Crystal  Case  Method  Remark  Result
a 6-atom Ru cluster on bare TiN(111), ending in Ti  lowest form found, unreacted with the surface  DFT-PBEsol  the same calculation in r2SCAN+rVV10 missed its lab check; a much lower form may have been missed; a larger cell may hold a lower, longer shape; the slab's magnetism may be an artefact  energy per atom relative to the bulk metal 0.37 eV; cohesive energy per atom of the adsorbed cluster, including its bonding to the surface, vs. free atoms (positive = bound) 7.40 eV; splitting energy into 4-atom + 2-atom adsorbed clusters 0.16 eV; splitting energy into 3-atom + 3-atom adsorbed clusters 0.02 eV
3-atom W cluster on chlorinated monoclinic HfO2(-111), with 2.3 terminal Cl and 6.9 bridging Cl per nm²  minimum-energy geometry found, adsorbate–surface reaction allowed  rev-vdW-DF2  the same calculation in r2SCAN+rVV10 missed its lab check; it reacts with the surface, and a lower structure may well be missing  energy per atom relative to the bulk metal 3.22 eV; cohesive energy per atom of the adsorbed cluster, including its bonding to the surface, vs. free atoms (positive = bound) 5.51 eV
Co3 cluster on H-terminated Si(111) (one H per top Si atom)  minimum-energy geometry found, adsorbate–surface reaction allowed  r²SCAN+rVV10  this method missed its lab check; it reacts with the surface, and a lower structure may well be missing; the reference is hcp Co, though this method puts fcc lower  energy per atom relative to the bulk metal 1.35 eV
3-atom ruthenium cluster on the α-cristobalite SiO2(101) surface functionalized with 4.9 NH2 groups per nm²  lowest-lying isomer found, unreacted with the support  r²SCAN+rVV10  this method missed its lab check; may include a change of the surface itself; rests on an intact structure that is metastable against reacting with the surface; the surface is metastable, as it has a lower form  energy per atom relative to the bulk metal 3.77 eV; cohesive energy per atom of the adsorbed cluster, including its bonding to the surface, vs. free atoms (positive = bound) 2.90 eV
Ag ad-cluster of 3 atoms on a freestanding MoS2 sheet one layer thick, lacking one in 16 of its top S atoms  lowest-lying isomer found, unreacted with the support  rev-vdW-DF2  the same calculation in r2SCAN+rVV10 missed its lab check  energy per atom relative to the bulk metal 0.83 eV; cohesive energy per atom of the adsorbed cluster, including its bonding to the surface, vs. free atoms (positive = bound) 1.93 eV